DFT results

According to RPA@PBEsol, HfPdCu in No. 107 (remark: doubtful: it includes the strain energy of another functional's geometry) has a ΔH_f of -0.56 eV per atom.
At the rev-vdW-DF2 level, ZrPt2SSe5 in P3m1 shows a ΔH_f of -0.76 eV per atom.